DFT results

O vacancy near the interface of SiO2 on Si3N4 (model 2), 0.6 Å from interface 1 in a-SiO2, coordinated by 2 Si / r2SCAN (remark: one site in one model; the same calculation in HSE06 missed its lab check) / (+2/0) charge transition level above the VBM of amorphous Si3N4: 0.10 eV / (0/-1) charge transition level above the VBM of amorphous Si3N4: 2.71 eV